Calculated properties

r2SCAN predicts that phosphorus trapped by the nitrogen vacancy in cubic HfN in Fm-3m, no. 225 (P next to 6 Hf) has a nearest P–Hf separation of 2.39 Å and a d(P–V_N) with the vacancy at the nearest ideal N site of 0.00 Å.